Simulation summary

Crystal  Case  Functional  Perpendicular distance from the mid-plane of the sheet [Å]  net Bader charge of Sr [e]  Hirshfeld spin population of Sr, N↑ − N↓ [μ_B]  net magnetic moment (spin) [μ_B]  Nearest-neighbour Sr–Mo distance [Å]  Nearest-neighbour Sr–S distance [Å]
one Sr adatom on free-standing 1L 1H-MoS2 with one substitutional Nb (Nb_Mo)  at the energy maximum along the penetration reaction coordinate  r2SCAN+rVV10  0.00  1.19  0.06  1  2.36  2.55